1. LiPd2Cu(110) surface in Fm-3m, no. 225, film thickness 8.5 Å: LDA (remark: doubtful: it includes the strain energy of another functional's geometry) surface energy 1.55 J/m2